Computed values

Calculations on ordered ReTiS₁.₅Te₂.₅ in P3m1, no. 156 with r2SCAN+rVV10 yield a ΔEf of -0.47 eV per atom. Calculations on stannite Cu2CdGeSe4 in I-42m with PBEsol+D3(BJ) yield a ΔEf of -0.25 eV per atom. With SCAN, we obtain for ordered Ga₀.₂Al₀.₈P in I4̄m2, no. 119 a ΔEf of -0.69 eV per atom. Calculations on Cd₂MgSe₃ in Immm, no. 71 with SCAN+rVV10 yield a ΔEf of -0.85 eV per atom. Calculations on Nb7Ru in I4/mmm with r2SCAN-L yield a ΔEf of -0.13 eV per atom. With r2SCAN+D3(BJ)-ATM, we obtain for Sc₄Pd₃Au in Pm, no. 6 a ΔEf of -0.90 eV per atom. With DFT-HSE06, we obtain for Cs₂AgCuTe₂ in P6̄m2, no. 187 a ΔEf of -0.75 eV per atom. With PET-OMat-S (machine-learned potential), we obtain for Cu₂Al₃ in I4/mmm, no. 139 a ΔEf of -0.13 eV per atom.